Simulation summary

ordered Ga0.5In1.5O3 (No. 146) by DFT-PBEsol -> conduction-band effective mass 0.16 m_0